Calculated properties

r2SCAN meta-GGA gives barium cyanate(101̄10) [R3̄c, no. 167] (top layer O, then N, from the bulk band edges) an electron affinity of 1.17 eV. r2SCAN meta-GGA gives MgSr₂BaSi₂O₈(112̄0) [P3̄m1, no. 164] (top layer 2 O, then BaSr₂MgSi₂O₄, from the bulk band edges) an electron affinity of 0.69 eV. r2SCAN meta-GGA predicts that erbium oxyhydroxide(100) [P2₁/m, no. 11] (top layer H, then 2 O, from the bulk band edges) (remark: 4f levels left out) has an electron affinity of 0.67 eV. r2SCAN meta-GGA gives Sr₃Cu₃P₄O₁₆(100) [C2/c, no. 15] (top layer Cu, then O, from the bulk band edges) an electron affinity of 5.05 eV. r2SCAN meta-GGA gives magnesium hexafluorotitanate(011̄2) [R3̄, no. 148] (top layer F, then 2 F, from the bulk band edges) an electron affinity of 5.22 eV. HSE06 hybrid DFT gives SmTlSe₂(101̄4) [R3̄m, no. 166] (top layer Se, then TlSm, from the bulk band edges) (remark: 4f levels left out) an electron affinity of 2.63 eV. r2SCAN meta-GGA gives BiLuO₃(111̄) [C2/c, no. 15] (top layer O, then BiO, from the bulk band edges) an electron affinity of 3.70 eV. HSE06 hybrid DFT gives Mo₂Se₃S(0001) [P6̄m2, no. 187] (top layer Se, then Mo, Se and S, from the bulk band edges) an electron affinity of 4.72 eV. r2SCAN meta-GGA predicts that FeCa₆N₅(112̄2) [P6₃/mcm, no. 193] (top layer N (out of Ca₂N), then N, half a plane of Fe, Ca, 2 Ca, 2 Ca (out of Ca₂N) and N, from the bulk band edges) has an electron affinity of 2.33 eV. HSE06 hybrid DFT gives the (101̄2) face of potassium lanthanum hexacyanoferrate(II) [P3̄1c, no. 163] (top layer N, then N (out of C₂N), 2 C (out of C₂N) and N, from the bulk band edges) an electron affinity of 1.59 eV. r2SCAN+U predicts that hexagonal elpasolite CrNaCs₂F₆(112̄0) (top layer 2 F, then Cs₂NaCrF₂, from the bulk band edges) has an electron affinity of 2.29 eV. r2SCAN meta-GGA gives Bi₆ZnO₁₆S₂(100) [C2, no. 5] (top layer O, then O, from the bulk band edges) an electron affinity of 2.58 eV.